DFT results

UTaB4 [P6/mmm] by r2SCAN → density ρ 12.66 g/cm3, decomposition energy (negative if stable) -99 meV per atom, cohesive energy Ec 7.14 eV atom⁻¹, DOS at EF 0.36 per eV per atom
CaPrCo2O6 [R32] by r2SCAN → density ρ 6.07 g/cm3, decomposition energy (negative if stable) 29 meV per atom
BaPoO3 [R3c] by r²SCAN+rVV10 → density ρ 7.65 g/cm3, decomposition energy (negative if stable) -53 meV per atom, cohesive energy Ec 4.68 eV atom⁻¹
KBrF4 [I4/mcm] by r2SCAN → density ρ 3.08 g/cm3, decomposition energy (negative if stable) -76 meV per atom, cohesive energy Ec 2.69 eV atom⁻¹